Computed values

Within r²SCAN+rVV10, KCuZnAs in R3m (remark: the magnetic order is undecided) is found to have a maximum local moment m_max of 0.09 μB, a saturation magnetisation μ_0M_s of 0.09 T and a magnitude of the spin polarization at the Fermi level of 25 %. Nb2Cr2C3 in C2/m was studied in r²SCAN, where its maximum local moment m_max equals 1.20 μB, its saturation magnetisation μ_0M_s equals 0.00 T, its magnitude of the spin polarization at the Fermi level equals 0.00 % and its lowest energy among non-FM spin configurations, referenced to FM equals -45 meV per magnetic atom. HgZnSnTe4 in I-4 (temperature: 300) was studied in derived from AMSET without the carriers' screening of phonons (r²SCAN's bands fitted to HSE06's, with spin-orbit coupling), and from the phonons' Boltzmann equation (r²SCAN+rVV10), where its n-type zT_max at 600 K with κ_lat extrapolated from 300 K equals 0.93. Within r²SCAN, Y5ZnSe4 in I4/m is found to have a G of 45 GPa and an E of 112 GPa. Ba5Bi6O18 in R3 was studied in r²SCAN, where its theoretical density equals 8.16 g/cm3, its decomposition energy ΔEd (compound minus competing phases) equals 24 meV/atom, its crystal binding energy relative to isolated atoms equals 4.40 eV per atom and its electronic DOS g(EF) equals 0.07 per eV per atom. ScSbTe3 in R3m (temperature: 600, bands: hse06, carriers: holes, doping: 19) was studied in AMSET without the carriers' screening of phonons (r²SCAN's bands fitted to HSE06's, with spin-orbit coupling), where its POP share of the total hole scattering rate at 600 K (pure crystal) equals 92 %, its intrinsic hole–polar-phonon scattering rate at 600 K equals 93.0 per ps and its p-type Seebeck coefficient S (10¹⁹ cm⁻³, 600 K, AMSET) equals 246 μV/K. Within r²SCAN+U, LiYVWO6 in P4_2/n is found to have a theoretical density of 6.53 g/cm3 and a decomposition energy ΔEd (compound minus competing phases) of 64 meV/atom. ZnAl3GeN5 in P2221 was studied in DD-r²SCANH with spin-orbit coupling, where its minimum direct energy gap less the fundamental gap with the dielectric-dependent hybrid DD-r²SCANH equals 0.00 eV. Within GLLB-SC, LiYZnAs2 in P3m1 is found to have a band gap calculated with the GLLB-SC functional of 1.13 eV. The (3-1-21) surface of Pb4Bi3 in R-3 was studied in r²SCAN+rVV10, where its E_surf equals 0.46 J m-2. Within r²SCAN, wurtzite AlSb in P63mc (temperature: 900, carriers: electrons, doping: 19) is found to have a ħω_po of 41 meV and a longitudinal modulus used as AMSET input of 98 GPa. Within r²SCAN+U, MnF4 in I41md (temperature: 300) (remark: without scattering by spins) is found to have a largest eigenvalue of κ_lat (r2SCAN+U, phonon BTE, T = 300 K) of 9.04 W m-1 K-1, a κl,avg (300 K, isotopically pure, BTE, r²SCAN+U) of 7.91 W m-1 K-1, a κL along a at 300 K (BTE, r2SCAN+U) of 9.04 W m-1 K-1, a lattice thermal conductivity along the b axis at 300 K (BTE, r2SCAN+U) of 9.04 W m-1 K-1 and a κph ∥ c (300 K, BTE, r2SCAN with Hubbard U) of 5.67 W m-1 K-1. Within r²SCAN+rVV10, RbInI2 in Pnma is found to have an E_form of -1.10 eV per atom. Within r²SCAN+rVV10, a (11-20) slab of Mg2GaSbTe2 in P3m1 is found to have an IP of 5.23 eV. Experiment gives MoO2 (P21/c) a density of 6470 kg/m³ (298 K) and a cohesive energy of 6.03 eV per atom (atomization enthalpy at 298 K, from measured heats, thermochemical cycle). Within r²SCAN, monoclinic MoO2 in P21/c is found to have a theoretical density of 6.42 g/cm3, a crystal binding energy relative to isolated atoms of 5.68 eV per atom and an electronic DOS g(EF) of 0.114 per eV per atom. Within r²SCAN, NbVO2Cl4 in P1 is found to have a computed bandgap of 1.06 eV. chalcopyrite BeSiAs2 in I-42d (temperature: 300) was studied in HSE, where its BTE-predicted c-direction phonon thermal conductivity κph at 300 K in HSE06 equals 140.19 W m-1 K-1. ZnSc8Ti9N18 in R-3m was studied in r²SCAN, where its difference in reflectivity between polarization directions at a wavelength of 633 nm equals 10 points, its ⟨ε2^inter⟩ (λ = 800–2500 nm) equals 4.6, its average 700–1350 nm optical absorption per particle volume for a small spherical nanoparticle in water equals 23.0 μm² per μm³ and its average 400–700 nm optical absorption per particle volume for a small spherical nanoparticle in water equals 15.9 μm² per μm³. Cu2In2Te3I2 in C2 was studied in r²SCAN+rVV10, where its E_form equals -0.35 eV per atom. Within AMSET without the carriers' screening of phonons (r²SCAN's bands fitted to HSE06's, with spin-orbit coupling), PdAu2Si2Se6 in Pbam (temperature: 900, bands: hse06, carriers: holes, doping: 19) is found to have a p-type Seebeck coefficient S (10¹⁹ cm⁻³, 900 K, AMSET) of 450 μV/K, a p-type PF_max (AMSET, 900 K) of 5.0 μW/(cm K²), a doping-optimised p-type AMSET power factor along the most favourable axis at 900 K of 7.0 μW/(cm K²), a ratio of the maximum p-type power factor along the best axis to the worst-axis power factor at the same carrier concentration (AMSET, 900 K) of 1.9 and a dimensionless figure of merit at 900 K, optimized over hole concentration, for an assumed phonon thermal conductivity of 0.40. Within r²SCAN, a (112) slab of TaNiPt2 in I4/mmm (spin-unpolarized) is found to have an E_surf of 2.26 J m-2. Sb2As2Te9 in C222_1 (spin-unpolarized) was studied in r²SCAN, where its theoretical density equals 5.79 g/cm3 and its crystal binding energy relative to isolated atoms equals 2.42 eV per atom. A (110) slab of CaMnB4 in Pbam was studied in r²SCAN, where its vacuum work function equals 3.42 eV. Ga6W8Mo3Te5Se6S17 in P3 was studied in r²SCAN+rVV10, where its computed bandgap equals 0.58 eV. CsBaVSe4 in Pnma (temperature: 300) was studied in r²SCAN, where its c-axis κ_lat at 300 K from first-principles Boltzmann transport (r²SCAN) equals 0.20 W m-1 K-1. Within r²SCAN, Reuss's bound at 300 K, Sn3GeO8 in Immm is found to have a bulk modulus in the Reuss approximation at T = 300 K from the r2SCAN meta-GGA of 199.8 GPa. Within HSE, HgGe2Si20P6H6 in R-3 is found to have a computed bandgap of 2.13 eV. WOsB2 in P-6m2 was studied in r²SCAN, where its bulk modulus B0 equals 343 GPa. Within r²SCAN+rVV10, from the Fermi surface, Sn3SbTe2 in Immm is found to have a mean plasma frequency of 5.05 eV. Gd2ZnAs2O in R-3m (gap: own, wavelength: 248, period: 100, width: 30, height: 150) was studied in r²SCAN with the gap of VASP's LAK, with independent particles, where its index of refraction of the film at 248 nm equals 2.32 and its optical constant k of the film at 248 nm equals 1.92. CuGa2 in Fm-3m (spin-orbit: if heavy) was studied in phonons alone in r²SCAN, at 300 K, where its phonon-limited electrical resistivity at 300 K equals 6.17 μΩ-cm and its electron λ_mfp (300 K, r2SCAN, any SOC correction applied) equals 13.4 nm. Experiment gives TlF (Pbcm) a density of 8.23 g/cm³ (277 K). Within rev-vdW-DF2, orthorhombic thallium(I) fluoride in Pbcm is found to have a theoretical density of 8.45 g/cm3 and a decomposition energy ΔEd (compound minus competing phases) of -206 meV/atom.